When a nearest-neighbor Au_Si–H_i pair in diamond cubic silicon (net magnetization 2 μB (q = 0), 1 μB (q = -1)) is calculated with r2SCAN (remark: the spin is unsure; such values missed their lab check), the Franck–Condon energy E_FC in final charge state 0, from the ground-state geometry of initial charge state -1 is 0.14 eV and the Franck–Condon energy E_FC in final charge state -1, from the ground-state geometry of initial charge state 0 is 0.13 eV.
We ran RPBE//rev-vdW-DF2 on the reaction Ru(C6H6)(tmm)(g) + 2 (CH3)3CNH2(g) → Ru(s) + 8 C2H4(g) + 2 HCN(g) (tmm: trimethylenemethane) (remark: this method missed its lab check, putting depositions too far uphill) and found that its reaction energy from total electronic energies is 5.76 eV, its ΔG_rxn (200 °C, each gas at 1 bar) is -0.57 eV, its ΔG_rxn (300 °C, each gas at 1 bar) is -1.74 eV and its ΔG_rxn (400 °C, each gas at 1 bar) is -2.90 eV.
When Mg in place of one Ni atom 0.7 Å below the Si-terminated NiSi2(111) surface (Mg relaxes off the site) is calculated with r2SCAN+rVV10 on rescaled rev-vdW-DF2 geometries (remark: the same calculation in rev-vdW-DF2 missed its lab check on pure metals; reference state: metastable, as a structure with a displaced host atom lies lower), the segregation energy relative to the equivalent site 3.8 Å below the surface (negative if this site is favored) is -2.58 eV.
When an O atom (bonded to 2 Ga and 1 Zn; 3.89 Å from the defect) at an O vacancy (charge 0; the missing O was bonded to 2 Ga and 2 Zn; nearest metals Ga at 1.4 Å, Zn at 1.6 Å, Zn at 2.3 Å, Ga at 2.4 Å and Zn at 3.5 Å) in amorphous-phase InGaZnO4 is calculated with LAK on r2SCAN geometries (remark: such values missed their lab check; a learned potential made the glass), the ¹⁷O quadrupolar coupling constant C_Q is 4.28 MHz.
When the Σ13 (431)[-111] symmetric tilt grain boundary in bcc Mo is calculated with r2SCAN + Landauer transport (remark: this method missed its lab check; may not be converged), the RA is 0.805 fΩ m², the R̄ is 48.7 % and the ballistic Landauer conductance per unit area is 0.6055 ×10¹⁵ S/m².
We ran HSE06 on r2SCAN geometries on an O atom (bonded to 2 In, 1 Ga and 1 Zn; 2.85 Å from the defect) (the higher in coupling of 2 such) at an O vacancy holding one H (charge -1; as H on metal; the missing O was bonded to 3 In; nearest metals In at 1.8 Å, In at 1.9 Å, In at 2.1 Å, Ga at 3.5 Å and In at 3.7 Å) in amorphous In-Ga-Zn-O (In:Ga:Zn = 3:1:1) (remark: such values missed their lab check; a learned potential made the glass; it may ionize in a larger cell; metals trap two of the electrons, and in HSE06 such forms are almost never as stable as charge +1) and found that its ¹⁷O quadrupolar coupling constant C_Q is 4.03 MHz.
When the reaction O-H* + GeMe4 → O-GeMe3* + CH4 (first ligand exchange) on α-cristobalite SiO2(101) with a single-silanol density of 4.9 nm⁻² (computational cell spanning 1.63 nm^2) is calculated with transition-state theory on HSE06-D3(BJ)//r2SCAN+rVV10 (remark: r2SCAN+rVV10 missed its lab check on barriers), the log10(k_f/s⁻¹) at 300 °C starting from the adsorbed pre-reaction complex is -3.2 and the log10(k_f/s⁻¹) at 400 °C starting from the adsorbed pre-reaction complex is -1.0.
When thermal RuSi ALD with [RuCl2(CO)3]2 in the first half-cycle and Si2H6 in the second on the Ru/Si-terminated RuSi(110) substrate (CsCl structure type) (doses: 10 Pa for 2 s then 100 Pa for 10 s, with 5 s purges) is calculated with a mean-field microkinetic model on rev-vdW-DF2 (worse than guessing on published processes) (remark: this model missed its lab check; growth from the precursor alone may be false; the model has no sink for the precursor's carbon, so any that stays limits growth; some by-products' volatility is assumed; self-limited growth, off the film's composition; the amount may depend on the film's assumed reach), the net Ru gain per ALD cycle at a substrate temperature of 200 °C is 14 atoms/nm², the net Si gain per ALD cycle at a substrate temperature of 200 °C is 21 atoms/nm², the net Ru gain per ALD cycle at a substrate temperature of 300 °C is 16 atoms/nm² and the net Si gain per ALD cycle at a substrate temperature of 300 °C is 24 atoms/nm².
We ran ωB97X-D3(BJ) on gaseous Mo(C6H6)(CO)⁺ (doublet, cation of: (benzene)(carbonyl)molybdenum) and found that its shortest Mo–C bond length (central atom to ligand) is 2.057 Å, its longest Mo–C distance from the central atom to a ligand is 2.304 Å and its C-Mo-C6H6 angle is 125 degrees.
When the decomposition of chemisorbed or physisorbed CH3CH(CH3)NC(CH3)NC(CH2)CH3 to surface-bound CH3CH(CH3)NC(CH3)NC(CH)CH3 and H on Al/Ni-terminated NiAl(110) is calculated with optB88-vdW//rev-vdW-DF2 (remark: not checked against measurements), the ΔE of reaction with adsorbates at infinite separation is -0.14 eV.
We ran rev-vdW-DF2 on Al(CH3)(ads) → Al(ads) + CH3(ads) on Ni(111) (remark: this method puts whole depositions too far uphill) and found that its ΔE of reaction with adsorbates at infinite separation is 0.59 eV.
We ran HISS on one extra H2O molecule (intact or dissociated into two OH groups) in amorphous In-Ga-Zn-O (In:Ga:Zn = 1:1:2) (at a site beside a void where it rests at charge 0 as two hydroxyls, with O bonded to Zn at 1.94 Å, Zn at 2.00 Å, In at 2.35 Å, and O bonded to Zn at 2.05 Å, In at 2.21 Å, Fermi level at the conduction band minimum, against water vapour) (remark: a learned potential made the glass; not checked against measurements, and a related check on crystals missed; without dispersion; one site in one model; includes a lasting rearrangement of the glass) and found that its formation energy of the defect in the 0 charge state is -1.62 eV.
We ran CCSD(T)//ωB97X-D3(BJ) on the unimolecular gas-phase decomposition of SiF(NCO) to SiF + NCO (remark: not checked against measurements) and found that its 0 K bond dissociation energy is 4.93 eV.
We ran optB88-vdW//rev-vdW-DF2 on the reaction AlClI3* → AlI3* + Cl* on Al/Co-terminated CoAl(110) (remark: the same calculation in rev-vdW-DF2 missed its lab check; a lower path, on which other bonds change too, may exist; the saddle is mainly another motion than the bond's breaking) and found that its transition-state energy relative to the adsorbed reactant is 0.58 eV.
When H_i in a-Ga2O3 (arithmetic mean over O sites with 3-fold coordination by Ga) is calculated with r2SCAN (remark: a learned potential made the glass; not checked against measurements), the energy offset from the mean O site, q = +1 is -0.01 eV.
We ran r2SCAN on the perfect dislocation of 60° character in boron arsenide in F-43m (Burgers vector 1/2⟨110⟩, line along ⟨110⟩, glide plane (111), core structure: glide set, with a 5/7 ring and a single period, dipole array with cores 17 Å apart) (remark: not checked against measurements; the cell has little or no gap, so it may not be converged) and found that its mean core energy of the As and B cores for a core radius of one Burgers vector is 0.545 eV/Å and its dislocation line energy (core + elastic), average of the As and B cores is 1.764 eV/Å.
When aqueous [VO2(C6H5O2)(OH)]⁻ (tetrahedral, singlet, ligand bound by 1 phenolic O, protonated at phenolic O; ligand, in any protonation state: catecholate) is calculated with ωB97M-V/SMD//B3LYP-D4 with 12 explicit outer waters, the total IAO charge on the outer water molecules is -0.13 e.
We ran r2SCAN+rVV10 on regular In-O bond near the a-Al2O3/a-InGaZnO4 interface (2.0 Å into the amorphous InGaZnO4 from interface 1, total charge 0, reaction: among the atoms of In-O + HF, a step that breaks In-O, In-O, In-O, In-O, Zn-O, O-Al and O-H and forms In-O, In-O, In-F, In-O, O-Al, O-Al and O-H) (remark: one path at one site in one model; a more direct path may be much lower; not checked against measurements) and found that its apparent activation energy relative to the separated neutral site and gas-phase HF is -0.40 eV.
When a Si_N center in w-aluminum nitride (charge state -1, free-carrier scattering neglected, defect concentration 1 × 10²⁰ cm⁻³) is calculated with r2SCAN + T-matrix and Boltzmann transport (remark: this method missed its lab check on dopants that give free carriers; the defect's scattering is probably a little low; the change in the bonds probably reaches beyond the atoms calculated), the mean phonon relaxation rate due to defect scattering at 2 THz is 0.98 ns⁻¹, the mean phonon relaxation rate due to defect scattering at 3 THz is 7.6 ns⁻¹, the mean phonon relaxation rate due to defect scattering at 4 THz is 54 ns⁻¹, the mean phonon relaxation rate due to defect scattering at 6 THz is 180 ns⁻¹, the mean phonon relaxation rate due to defect scattering at 8 THz is 150 ns⁻¹ and the mean phonon relaxation rate due to defect scattering at 12 THz is 130 ns⁻¹.
When gaseous CH2CHOH (10 Pa partial pressure, N2 buffer gas at 100 Pa) is calculated with unimolecular rate theory on ωB97M(2)//PBE0-D3(BJ) (remark: the same calculation in ωB97M-V missed its lab check on main-group rates; faster routes may be missing), the log10 of the summed rate of all one-step unimolecular decomposition pathways in s⁻¹ at 100 °C is -32.6, the log10 of the summed rate of all one-step unimolecular decomposition pathways in s⁻¹ at 200 °C is -22.6, the log10 of the summed rate of all one-step unimolecular decomposition pathways in s⁻¹ at 300 °C is -16.0, the log10 of the summed rate of all one-step unimolecular decomposition pathways in s⁻¹ at 400 °C is -11.5 and the temperature at which the overall one-step unimolecular dissociation rate reaches 0.01 s⁻¹ is 795 °C.
We ran r2SCAN on r2SCAN+rVV10 geometries on a C atom (bonded to 3 H and O) of intact adsorbed MeOH on hydroxylated m-ZrO2(-111) at a bridging OH coverage of 4.5 nm⁻² (θ = 0.75 nm⁻²) (remark: a bond of the surface opens) and found that its ground-state QTAIM charge of C is 0.45 e, its Q_Bader of C (final state, incl. core-hole charge) is -0.61 e and its Bader electrons gained by the adsorbate upon core-hole creation (overestimates the charge transfer) is 0.17.
We ran HSE06 on O_i point defect near the interface of a-HfO2 on a-SiO2 (2.2 Å into the amorphous SiO2 from interface 2, bonded to 1 O + 1 Si at charge 0, bonded to 1 Hf + 1 Si at charge -2) (remark: one site in one model; includes a wider rearrangement of the stack; the defect moves or rebonds away from this site; not converged with the cell's size; this method missed its lab check) and found that its U_eff = E(q+1) + E(q−1) − 2E(q) at q = -1 is -0.73 eV.
When the 10 non-hydroxyl O atoms (those within 4 Å of the defect) at interstitial H (charge +1; as a hydroxyl; nearest metals Zn at 2.4 Å, Zn at 2.5 Å, In at 2.6 Å, In at 2.7 Å and In at 2.9 Å) in amorphous In-Zn oxide (In:Zn = 2:1) is calculated with r2SCAN (remark: not checked against measurements; a learned potential made the glass; without the cell's charged background, about 0.2 eV higher per unit of positive charge), the average defect-induced change in the initial-state O 1s binding energy of the same atoms is 0.13 eV.
When Al in place of Zr paired with a vacancy of O at the 180° domain wall on (010) in polar orthorhombic (Pca21) ZrO2 (with the tetragonal pattern reversed and the polar layers in register, which is locally Pbca, charge +1, defect at (0, 0, 0) and (0.25, -0.25, 0.25) of the non-polar parent's cell, 3-fold O site, one defect per 54 Å² of wall, wall moving with oxygen crossing the cation plane) is calculated with HSE06 on r2SCAN+rVV10 geometries (remark: not checked against measurements), the activation energy for motion of an equal area of pristine domain wall is 0.768 eV.
When adsorbed CH3 on CoSi(100) (mixed Co/Si termination, O precoverage 7.7 nm⁻²) (periodic surface cell of 1.17 square nanometres) is calculated with rev-vdW-DF2 (remark: the surface itself rearranges; the layer rearranges into a lower form than its reference; the layer has a lower arrangement that the search missed), the sum of net atomic Bader charges over the adsorbate is -0.58 e, the work-function difference between the surface with and without the adsorbate is -0.27 eV and the highest unscaled harmonic adsorbate frequency ω_max is 3053 cm^-1.
When one NH3 molecule in organosilicate glass (SiCOH) with two methyl groups to three Si (modelled as Si27C18O45H54) (at one cell's bottleneck, centred 1.89 Å from the nearest atom of the undisturbed glass, closest contact H to H 1.87 Å, at the transition state) is calculated with r2SCAN+rVV10 (remark: the glass is a bond-switching model; a lower path may be missing), the q_Bader(molecule) is 0.00 e, the greatest distance between bonded atoms of the molecule is 1.018 Å, the greatest distance moved by any atom of the glass is 0.69 Å and the distortion energy of the glass matrix is 0.37 eV.
We ran r2SCAN + T-matrix and Boltzmann transport on a Ni_i center in rocksalt magnesium oxide (charge state q = 0) (remark: this method missed its lab check; rough, as an atom is too loosely held to be harmonic) and found that its phononic thermal conductivity at 300 K with 1 × 10¹⁷ defects per cubic centimeter is 53.7 W/mK, its lattice thermal conductivity (LTC) with 1 × 10^18 defects/cm^3 at T = 300 K is 53.2 W/mK, its k_L (300 K, defect conc. 1e19 cm⁻³) is 49.3 W/mK, its phononic thermal conductivity at 300 K with 1 × 10²⁰ defects per cubic centimeter is 31.2 W/mK and its 300 K lattice thermal conductivity at a defect density of 1E21 cm-3 is 9.62 W/mK.
When the dissociation of Al(N(CH3)2)Cl2* into AlCl2* and N(CH3)2* on Al-terminated RuAl(100) is calculated with RPBE//rev-vdW-DF2 (remark: this method puts whole depositions too far uphill), the ΔE of reaction with adsorbates at infinite separation is 0.94 eV.
When one Nb atom on free-standing monolayer 1T-PtS2 with one S vacancy in the upper face (at the transition state for passing through) is calculated with r2SCAN+rVV10, the out-of-plane position relative to the sheet centre plane is -2.31 Å, the net atomic charge of Nb from Bader analysis is 1.42 e, the local magnetic moment on the Nb atom from Hirshfeld partitioning is 1.69 μB, the total magnetic moment is 3 μB, the shortest Nb-S distance is 2.35 Å and the shortest Nb-Pt distance is 2.69 Å.
When Zn and Zr co-doped wurtzite GaN (12.5% and 12.5% of cation sites, respectively) (0 GPa, Ga36Zn6Zr6N48 quasirandom supercell, single configuration) is calculated with HSE06 (remark: this method missed its lab check), the calculated band-gap energy (counting any defect levels) is 2.60 eV.
When Mg on Al's site in α-Al2O3 in R-3c (in its lowest form at each charge) is calculated with DD-r2SCAN (remark: the supercell may bias an open shell's anisotropy; not checked against measurements), the lowest eigenvalue of the elastic dipole tensor in charge state 0 (positive for lattice expansion) is 5.8 eV, the intermediate principal elastic dipole component, charge 0 (sign convention: positive = expansive) is 10.9 eV and the P_1 in the 0 charge state (elastic dipole principal values ordered P_1 ≥ P_2 ≥ P_3, positive for dilatation of the crystal) is 11.5 eV.
When AlZr in Cmcm (0.2 at.% Al-rich) is calculated with PBEsol + transition-state theory with r2SCAN vibrations (remark: the same calculation in r2SCAN missed its lab check on diffusion in compounds; a lower path may exist), the E_a(D_f.u., ∥ a, 300 °C) for net transport of whole formula units, non-tracer is 3.78 eV, the base-10 logarithm of the formula-unit diffusion coefficient for net, non-tracer transport parallel to a, in cm²/s, at 100 °C is -53.3, the base-10 logarithm of the formula-unit diffusion coefficient for net, non-tracer transport parallel to a, in cm²/s, at 300 °C is -35.6 and the base-10 logarithm of the formula-unit diffusion coefficient for net, non-tracer transport parallel to a, in cm²/s, at 400 °C is -30.6.